Computed values

Compound & Space group & Theory & Remark & Result \\
\hline
PbZnSSe & R3m & DFT (PBE) & - & calculated smallest direct gap 1.464 eV \\
NiZn$_{4}$ & Im-3m & r2SCAN meta-GGA & doubtful & density of states within about 0.2 eV of the Fermi level 0.237 states/eV per atom \\